{"compound": "amorphous oxide with a metal composition of In:Ga:Zn = 3:2:1", "system": "O atom (bonded to 4 In; 2.63 Å from the defect) at an O vacancy (charge 0; the missing O was bonded to 4 In; nearest metals In at 1.7 Å, In at 2.1 Å, In at 2.1 Å, In at 2.3 Å and Ga at 3.3 Å)", "method": "LAK on r2SCAN geometries", "remark": "such values missed their lab check; a learned potential made the glass", "quadrupole coupling C_Q of ¹⁷O [MHz]": 2.26}
{"compound": "amorphous In-Ga-Zn oxide (In:Ga:Zn = 2:1:1)", "system": "O atom (bonded to 2 In, 1 Ga and 1 Zn; 3.24 Å from the defect) at an O vacancy holding one H (charge +1; as H on metal; the missing O was bonded to 1 In, 2 Ga and 1 Zn; nearest metals Ga at 1.8 Å, Zn at 1.8 Å, In at 2.2 Å, Ga at 2.9 Å and In at 3.7 Å)", "method": "HSE06 on r2SCAN geometries", "remark": "such values missed their lab check; a learned potential made the glass", "quadrupole coupling C_Q of ¹⁷O [MHz]": 1.98}
{"compound": "Ga₂O₃ in the amorphous phase", "system": "O atom (bonded to 3 Ga; 2.81 Å from the defect) at interstitial H (charge -1; as H on metal; nearest metals Ga at 1.6 Å, Ga at 2.0 Å, Ga at 2.7 Å, Ga at 2.9 Å and Ga at 2.9 Å)", "method": "HSE06 on r2SCAN geometries", "remark": "such values missed their lab check; a learned potential made the glass; usually not the lowest form at this charge", "quadrupole coupling C_Q of ¹⁷O [MHz]": 6.46}
{"compound": "amorphous oxide of Ga and Zn in the atomic ratio 5:1", "system": "O atom (bonded to 2 Ga and 2 Zn; 3.08 Å from the defect) at an O vacancy (charge 0; the missing O was bonded to 3 Ga; nearest metals Ga at 1.2 Å, Ga at 1.7 Å, Ga at 2.6 Å, Ga at 3.1 Å and Ga at 3.1 Å)", "method": "HSE06 on r2SCAN geometries", "remark": "such values missed their lab check; a learned potential made the glass; includes a lasting rearrangement of the glass", "quadrupole coupling C_Q of ¹⁷O [MHz]": 3.29}
{"compound": "amorphous oxide with a metal composition of In:Ga:Zn = 1:4:1", "system": "O atom (bonded to 2 In and 1 Ga; 2.60 Å from the defect) at interstitial H (charge -1; as a hydroxyl; nearest metals Ga at 2.4 Å, Ga at 2.5 Å, In at 2.5 Å, Ga at 3.3 Å and Ga at 3.5 Å)", "method": "LAK on r2SCAN geometries", "remark": "such values missed their lab check; a learned potential made the glass; the structure isn't a minimum in HSE06; metals trap two of the electrons, and in HSE06 such forms are almost never as stable as charge +1; includes a lasting rearrangement of the glass", "quadrupole coupling C_Q of ¹⁷O [MHz]": 4.97}
{"compound": "amorphous oxide with a metal composition of In:Ga:Zn = 4:1:1", "system": "O atom (bonded to 2 In and 1 Ga; 3.40 Å from the defect) at an O vacancy (charge +2; the missing O was bonded to 3 In; nearest metals In at 2.3 Å, In at 2.4 Å, In at 2.8 Å, In at 3.6 Å and In at 3.6 Å)", "method": "LAK on r2SCAN geometries", "remark": "such values missed their lab check; a learned potential made the glass; includes a lasting rearrangement of the glass", "quadrupole coupling C_Q of ¹⁷O [MHz]": 3.70}
{"compound": "amorphous InGaZnO4", "system": "O atom (bonded to 2 Ga and 1 Zn; 3.71 Å from the defect) at interstitial H (charge -1; as H on metal; nearest metals Zn at 1.6 Å, In at 1.9 Å, Zn at 2.5 Å, Ga at 3.5 Å and Ga at 3.5 Å)", "method": "HSE06 on r2SCAN geometries", "remark": "such values missed their lab check; a learned potential made the glass; usually not the lowest form at this charge", "quadrupole coupling C_Q of ¹⁷O [MHz]": -4.62}
{"compound": "amorphous oxide of In and Zn in the atomic ratio 1:5", "system": "O atom (neighbours Zn at 2.02 Å (which has 3 O), Zn at 2.11 Å (4 O), In at 2.20 Å (5 O), In at 2.22 Å (5 O); 3.0 Å from the defect) at an O vacancy holding one H (charge +1; as H on metal; the missing O was bonded to 4 Zn; nearest metals Zn at 1.9 Å, Zn at 2.0 Å, Zn at 2.2 Å, Zn at 2.3 Å and Zn at 2.7 Å)", "method": "LAK on r2SCAN geometries", "remark": "such values missed their lab check; a learned potential made the glass", "quadrupole coupling C_Q of ¹⁷O [MHz]": 2.65, "field-gradient asymmetry η": 0.53}
{"compound": "amorphous oxide of In and Ga in the atomic ratio 1:5", "system": "O atom (bonded to 3 Ga; 3.92 Å from the defect) at interstitial H (charge -1; as H on metal; nearest metals Ga at 1.6 Å, Ga at 2.1 Å, In at 2.9 Å, Ga at 3.0 Å and Ga at 3.0 Å)", "method": "HSE06 on r2SCAN geometries", "remark": "such values missed their lab check; a learned potential made the glass; usually not the lowest form at this charge", "quadrupole coupling C_Q of ¹⁷O [MHz]": 4.94}
{"compound": "amorphous oxide of In and Ga in the atomic ratio 2:1", "system": "O atom (bonded to 2 In and 1 Ga; 3.00 Å from the defect) at an O vacancy (charge 0; the missing O was bonded to 2 In and 1 Ga; nearest metals Ga at 1.6 Å, In at 1.9 Å, In at 2.6 Å, Ga at 3.1 Å and In at 3.6 Å)", "method": "HSE06 on r2SCAN geometries", "remark": "such values missed their lab check; a learned potential made the glass", "quadrupole coupling C_Q of ¹⁷O [MHz]": 5.98}
{"compound": "amorphous oxide of Ga and Zn in the atomic ratio 2:1", "system": "O atom (bonded to 2 Ga and 2 Zn at 1.91 to 2.08 Å), no defects, quench #5", "method": "r²SCAN", "remark": "such values missed their lab check; a learned potential made the glass; the sign means little, as η is near 1", "quadrupole coupling C_Q of ¹⁷O [MHz]": 1.95, "field-gradient asymmetry η": 0.98}
{"compound": "amorphous Ga-Zn oxide (Ga:Zn = 1:2)", "system": "O atom (bonded to 1 Ga and 3 Zn; 3.29 Å from the defect) at an O vacancy holding one H (charge -1; as H on metal; the missing O was bonded to 2 Ga and 1 Zn; nearest metals Zn at 1.8 Å, Ga at 1.9 Å, Ga at 2.1 Å, Zn at 2.7 Å and Ga at 3.4 Å)", "method": "r²SCAN", "remark": "such values missed their lab check; a learned potential made the glass; metals trap two of the electrons, and in HSE06 such forms are almost never as stable as charge +1", "quadrupole coupling C_Q of ¹⁷O [MHz]": -2.93, "field-gradient asymmetry η": 0.68}
{"compound": "amorphous oxide of In and Ga in the atomic ratio 1:1", "system": "O atom (bonded to 1 In and 2 Ga; 2.63 Å from the defect) at interstitial H (charge -1; as H on metal; nearest metals Ga at 1.5 Å, In at 2.3 Å, Ga at 3.2 Å, In at 3.3 Å and Ga at 3.3 Å)", "method": "LAK on r2SCAN geometries", "remark": "such values missed their lab check; a learned potential made the glass; usually not the lowest form at this charge", "quadrupole coupling C_Q of ¹⁷O [MHz]": 3.89}
{"compound": "amorphous oxide with a metal composition of In:Ga:Zn = 1:2:1", "system": "O atom (bonded to 1 In and 2 Ga; to 1 In, 2 Ga and 1 Zn without the defect; 2.12 Å from the defect) at an O vacancy holding one H (charge +1; as H on metal; the missing O was bonded to 1 In and 2 Ga; nearest metals Ga at 1.8 Å, Ga at 2.2 Å, In at 3.3 Å, In at 3.4 Å and Ga at 3.5 Å)", "method": "HSE06 on r2SCAN geometries", "remark": "such values missed their lab check; a learned potential made the glass", "quadrupole coupling C_Q of ¹⁷O [MHz]": -4.09}
{"compound": "amorphous oxide of Ga and Zn in the atomic ratio 1:5", "system": "O atom (bonded to 1 Ga and 2 Zn; 2.94 Å from the defect) at an O vacancy holding two H (charge 0; as two H on metals; the missing O was bonded to 1 Ga and 3 Zn; nearest metals Ga at 1.6 Å, Zn at 2.1 Å, Zn at 2.2 Å, Zn at 3.0 Å and Zn at 3.5 Å)", "method": "HSE06 on r2SCAN geometries", "remark": "such values missed their lab check; a learned potential made the glass; includes a lasting rearrangement of the glass", "quadrupole coupling C_Q of ¹⁷O [MHz]": 4.13}
{"compound": "amorphous In-Ga-Zn oxide (In:Ga:Zn = 10:1:1)", "system": "O atom (bonded to 3 In and 1 Ga at 1.86 to 2.28 Å), defect-free, quenched sample 7", "method": "r²SCAN", "remark": "such values missed their lab check; a learned potential made the glass", "quadrupole coupling C_Q of ¹⁷O [MHz]": -2.30, "field-gradient asymmetry η": 0.74}